Q: What does HSE06 hybrid DFT give for Rb2NaCuF6 in Fm-3m?
A: The net magnetization is 0.20 μB/atom.

Task: estimate the PBEsol+SOC result for CuSnO3 in Pmma.
Answer: net magnetization 0.20 μB/atom

Task: estimate the r2SCAN meta-GGA result for the Mn-Ir compound MnIr3 in #221.
Answer: net magnetization 0.57 μB/atom

Q: What does optB86b-vdW+SOC give for the (10-11) surface of Co-Al compound Co3Al4 in #166 (3.4 Å slab)?
A: The net magnetization is 0.28 μB/atom.